Computed values

| Crystal | Space group | System | Theory | Remark | Computed minimum direct band gap [eV] |
|---|---|---|---|---|---|
| rubidium hexafluorobromate (RbBrF6) | R-3m, #166 | - | LDA | - | 3.806 |
| Ti2CaBaO6 | Pmm2, #25 | +2.4% biaxial strain in the (100) plane | GW (G0W0 from r²SCAN) | - | 4.725 |
| Ti2P2O9 | P2_1/c, #14 | -1.6% uniaxial strain along [010] | HSE06 | - | 4.864 |
| C8H8OS2 | P-1 | - | GW (G0W0 from r²SCAN) | doubtful: the cell may not be fully relaxed | 4.008 |